HSE06 gives C2Ni5Pd (space group C2) a cell volume per atom of 10.2 A^3/atom.
MACE-MPA-0 (machine-learned potential) predicts that Cd2HgZnS4 (space group I-42m) has a cell volume per atom of 24.7 A^3/atom.
PBEsol gives La2OSn2Y2 (space group I4/mmm) a cell volume per atom of 25.9 A^3/atom.
r2SCAN predicts that Cu2La4O (space group I4/mmm) has a cell volume per atom of 25.6 A^3/atom.
PET-OMat-S (machine-learned potential) gives Hf2Ir3Mg (space group P4/mmm) a cell volume per atom of 16.9 A^3/atom.
PET-MAD-S 1.6 (machine-learned potential) predicts that Ca4SnZn3 (space group R-3m) has a cell volume per atom of 25.5 A^3/atom.
mBEEF predicts that HgMgS2 (space group Cm) has a cell volume per atom of 24.3 A^3/atom.
PET-OMat-S (machine-learned potential) predicts that GePt2SiZr2 (space group Pmn2_1) has a cell volume per atom of 17.0 A^3/atom.
PBEsol predicts that Hf5Zn3 (space group P4/mmm) has a cell volume per atom of 18.6 A^3/atom.
PET-OMat-S (machine-learned potential) predicts that AlCd2GaY2 (space group Amm2) has a cell volume per atom of 22.8 A^3/atom.
GAM gives CdHgSe2Te2Zn2 (space group Pm) a cell volume per atom of 31.7 A^3/atom.
PBEsol gives C4TaW2Zr (space group P-1) a cell volume per atom of 11.0 A^3/atom.